Calculated properties

With DFT-PBEsol, we obtain for BaSrCaRuO6 [I-4] (remark: doubtful: the cell and its end members may not have kept one structure) an alloy formation enthalpy from the I4/m parent compounds Ba₂CaRuO₆ and Sr₂CaRuO₆ of 6.320 meV atom⁻¹.